HSE06 gives the N_O substitution in the TiN(001)/amorphous HfO₂/TiN(001) sandwich (mixed Hf/Ti site (2 Hf, 1 Ti), 2.4 Å from the electrode's outermost plane at interface 1, 8.6×10¹³ cm⁻²) (remark: one site in one model; includes another atom's leaving its site; includes a wider rearrangement of the stack; far spins add noise; not checked against measurements) a ΔEf at the gate-electrode Fermi level, N₂ and O₂ molecules as references of 1.72 eV.